Calculated properties

compound, system, method, remark, vertical CTL (-2 → -3) referenced to the Ge VBM [eV], E_relax after vertical transition (-2 → -3) [eV], vertical CTL (-3 → -2) referenced to the Ge VBM [eV], E_relax after vertical transition (-3 → -2) [eV], "offset ΔQ of the potential energy minima in the configuration coordinate diagram, -2/-3 [amu^½ Å]"
a Ge vacancy near the interface of SiO2 on Ge(001), "3.4 Å into the Ge from interface 1, at a site bonded to 4 Ge", HSE06 hybrid DFT, one site in one model; one charge is only metastable; not converged with the cell's size; this method missed its lab check, 0.91, 0.11, 0.74, 0.06, 2.2